{"formula": "a free-standing (110) film of 8 cation layers cut from polar orthorhombic (Pca21) ZrO2", "case": "polar axis c, at +3% biaxial strain, bare", "xc": "LDA on r2SCAN+rVV10 geometries", "remark": "not checked against measurements", "γ_surf (mean of both faces, relative to the equally strained crystal) [J m-2]": 1.6, "energy relative to the unstrained bulk monoclinic (P21/c) phase [meV per cation]": 647.6, "relative energy of the identically strained bulk counterpart (unstrained monoclinic P21/c bulk taken as zero) [meV per cation]": 161.1, "magnitude of the vacuum potential step across the slab [eV]": 0.00}
{"formula": "unsupported (001) nanosheet comprising 6 cationic layers of m-HfO2 (P21/c)", "case": "with 1 × (O replaced by 2 Cl) on each face per 26 Å² cell", "xc": "PBEsol on r2SCAN+rVV10 geometries", "remark": "not checked against measurements", "γ_surf (mean of both faces, relative to the crystal and free HCl and H2O at 0 K) [J m-2]": 0.7, "ΔE vs. bulk m-phase (P21/c) and free HCl and H2O at 0 K [meV per cation]": 202.9, "reaction energy ΔEr of the pristine film with HCl, releasing H2O, per O replaced by 2 Cl (negative if favourable) [eV]": -1.579, "magnitude of the vacuum potential step across the slab [eV]": 0.00}
{"formula": "a free-standing (101) film of 5 cation layers cut from tetragonal (P42/nmc) Hf0.5Zr0.5O2", "case": "indexed on a 3.6 × 3.6 × 5.2 Å cell, Hf and Zr in alternate planes, with 4 × (O replaced by NH) on each face per 45 Å² cell", "xc": "one-shot HSE06 on r2SCAN+rVV10 orbitals and geometries", "remark": "not checked against measurements", "γ_surf (mean of both faces, relative to the crystal and free NH3 and H2O at 0 K) [J m-2]": 2.7, "ΔE vs. bulk m-phase (P21/c) and free NH3 and H2O at 0 K [meV per cation]": 872.1, "bulk energy difference ΔE, parent phase minus monoclinic (P21/c) phase [meV per cation]": 125.9, "E_sub per O replaced by NH (referenced to the clean slab, NH3 consumed, H2O formed, negative if favored) [eV]": 1.035}
{"formula": "IrSi", "sg": "Pnma, no. 62", "case": "(100) surface plane, outer planes as cut: Si/Si/Ir2/Si at depths of 0.0/0.7/1.8/2.8 Å, axes: 5.6 × 3.3 × 6.3 Å", "xc": "r2SCAN+rVV10//rev-vdW-DF2", "remark": "not checked against measurements", "γ_surf (at mid-range chemical potentials) [J m-2]": 2.8}
{"formula": "isolated slab of 10 cation layers cut parallel to the (010) plane of β-Ga2O3 (space group C2/m)", "case": "indexed on a 12.2 × 3.0 × 5.8 Å cell, with 3 HF taken up on each face per 69 Å² cell", "xc": "PBEsol on r2SCAN+rVV10 geometries", "remark": "not checked against measurements", "γ_surf (mean of both faces, relative to the crystal and free HF at 0 K) [J m-2]": 0.1, "energy relative to the bulk β (C2/m) phase and free HF at 0 K [meV per cation]": 31.1, "adsorption energy per HF relative to the bare film (negative if favorable) [eV]": -1.751}
{"formula": "Ru", "sg": "P63/mmc, no. 194", "case": "(4-1-30) surface plane, unreconstructed, terrace ending in a close pair of planes, vicinal to (10-10), lowest-energy edge termination in PBEsol, whose least coordinated atom is Ru with 7 neighbours", "xc": "LDA on rescaled PBEsol geometries", "remark": "not checked against measurements", "γ_surf [J m-2]": 3.9}
{"formula": "free-standing rutile (P42/mnm) TiO2(101) slab with 5 cation layers", "case": "bare", "xc": "r2SCAN on r2SCAN+rVV10 geometries", "remark": "not checked against measurements", "γ_surf (mean of both faces) [J m-2]": 1.3, "magnitude of the vacuum potential step across the slab [eV]": 0.01}
{"formula": "isolated ZnO(11-20) slab of 10 cation planes built from the P6_3mc wurtzite phase", "case": "bare", "xc": "PBEsol on r2SCAN+rVV10 geometries", "remark": "not checked against measurements", "γ_surf (mean of both faces) [J m-2]": 1.0, "excess energy over wurtzite bulk (P63mc) [meV per cation]": 190.1, "magnitude of the vacuum potential step across the slab [eV]": 0.00}
{"formula": "Ir", "sg": "Fm-3m, no. 225", "case": "(557) surface plane, unreconstructed, vicinal to (111)", "xc": "DFT-PBEsol", "remark": "not checked against measurements", "γ_surf [J m-2]": 3.0}
{"formula": "Ta", "sg": "Im-3m, no. 229", "case": "(3 2 -1) face, unreconstructed, vicinal to (110)", "xc": "RPBE on rescaled PBEsol geometries", "remark": "not checked against measurements", "γ_surf [J m-2]": 2.5}
{"formula": "Mo", "sg": "Im-3m", "case": "(3 2 -1) surface, unreconstructed, vicinal to (110)", "xc": "LDA on rescaled PBEsol geometries", "remark": "not checked against measurements", "γ_surf [J m-2]": 3.5}
{"formula": "MoSi2", "sg": "I4/mmm, no. 139", "case": "(110) surface plane, axes: 3.2 × 3.2 × 7.9 Å", "xc": "RPBE//rev-vdW-DF2", "remark": "not checked against measurements", "γ_surf [J m-2]": 2.0}
{"formula": "WSi2", "case": "(3 3 -2) surface, C11b structure, unreconstructed, vicinal to (110), second lowest-energy edge termination in PBEsol at midway chemical potentials, whose least coordinated atom is Si with 5 neighbours, stoichiometric", "xc": "DFT-PBEsol", "remark": "not checked against measurements", "γ_surf [J m-2]": 2.7}